Computed values

When unstrained MoN (phase not stated) is measured, the band gap is 0 eV (a metal, no gap). When MoN (P63/mmc) (+1.6% uniaxial strain along [11-20]) is calculated with PBE, the theoretical bandgap is 0.0 eV. We ran LDA on Cd$_{3}$SiO (Pm$\bar{3}$m) and found that its theoretical bandgap is 0.0 eV. When InBN$_{2}$ (P3m1) is calculated with HSEsol, the theoretical bandgap is 1.9 eV. In experiments on MgF2 (P42/mnm), the band gap is 12.2 eV. When fluorite MgF2 (Fm-3m) is calculated with r2SCAN, the theoretical bandgap is 7.1 eV.